cubic vanadium metal (Im-3m), O–vacancy complex, O next to 5 V, including the vacancy's formation, O taken from O2 gas
functional: r2SCAN+rVV10 on rescaled r2SCAN geometries
remark: not checked against measurements; run without spin, though r2SCAN would give the crystal moments
heat of solution without zero-point correction: -2.61 eV
E_sol incl. r2SCAN ZPE: -2.57 eV

a-Si2N2O (1.7 NH2 nm⁻², 3.4 OH nm⁻², 3.4 NH nm⁻²), etch step (*NH)2(*O)Si(OH) + HF(g) → (*NH)(*O)SiF(OH) + *NH2 (HF breaking the Si-N back bond, with a neighbouring group of the surface as the proton's relay), at the Si that starts bonded to O at 1.62, O at 1.66, N at 1.70 and N at 1.73 Å, whose 1.70 Å bond breaks, 1.18 nm² cell
functional: RPBE//r2SCAN+rVV10
remark: r2SCAN+rVV10 missed its lab check on barriers; a higher saddle may lie on the way; its edge-sharing tetrahedra may be unusually reactive; one patch of a glass that a learned potential made; one site of one small amorphous model; the surface is metastable, as it has a lower form
E(TS) − E(adsorbed reactants): 1.47 eV
ΔE‡ measured from the separated reactants: 1.05 eV
ΔE‡_rev (from an intermediate): 0.64 eV
overall barrier height (largest energy of any state relative to any preceding state): 1.47 eV

hydroxylated monoclinic HfO2(-111), with 2.3 terminal OH and 2.3 bridging OH per nm², C atom (bonded to H and 3 F) of intact adsorbed CHF3, coverage 0.76 per nm²
functional: HSE06 ΔSCF on r2SCAN+rVV10 geometries
remark: not checked against measurements; less sure, as electrons probably drifted into a level that the hole pulls down
C 1s core-level shift relative to C bonded to H and 3 F in gas-phase CHF3: -1.35 eV

TaN (P-6m2), F migration by the interstitial mechanism, in the fastest direction, along [001], under 1 bar of F2, as if the solution stayed dilute and no compound formed
functional: r2SCAN + harmonic transition-state theory
remark: not checked against measurements; a lower path may have been missed
log₁₀[Φ/(atoms m⁻¹ s⁻¹)] at 100 °C: -46.2
log₁₀[Φ/(atoms m⁻¹ s⁻¹)] at 400 °C: -17.7
log₁₀[Φ/(atoms m⁻¹ s⁻¹)] at 800 °C: -4.4

an isolated pair of neutral Sr and Rh atoms, lowest electronic state found, relative to the separate atoms
functional: scalar-relativistic r2SCAN
remark: not checked against measurements
interatomic potential at 2.2 Å: -2.133 eV

gas-phase reaction AlH2(NiPr2) → AlH2(NHiPr) + propene
functional: transition-state theory on ωB97M-V//PBE0-D3(BJ)
remark: not checked against measurements
log10 of the high-pressure-limit rate constant in s⁻¹ at 200 °C: -18.9
log10 of the high-pressure-limit rate constant in s⁻¹ at 300 °C: -13.2
log10 of the high-pressure-limit rate constant in s⁻¹ at 400 °C: -9.2

amorphous In-Ga oxide (In:Ga = 1:1), O atom (bonded to 3 In and 1 Ga; 3.00 Å from the defect) at an O vacancy (charge 0; the missing O was bonded to 1 In and 2 Ga; nearest metals Ga at 1.6 Å, In at 1.6 Å, Ga at 2.7 Å, Ga at 3.0 Å and In at 3.2 Å)
functional: LAK on r2SCAN geometries
remark: such values missed their lab check; a learned potential made the glass
C_Q(¹⁷O): -2.47 MHz

hexagonal aluminium nitride (P6_3mc), mode I cleavage on (10-10), wurtzite structure, cut between atomic planes 1.79 Å apart, with Al and N outermost on both sides
functional: r²SCAN
traction at a rigid opening displacement of 0.15 Å: 28.6 GPa
traction at a rigid opening displacement of 0.3 Å: 41.0 GPa
traction at a rigid opening displacement of 0.45 Å: 44.5 GPa
traction at a rigid opening displacement of 0.6 Å: 43.3 GPa
traction at a rigid opening displacement of 0.8 Å: 38.3 GPa
traction at a rigid opening displacement of 1.05 Å: 30.1 GPa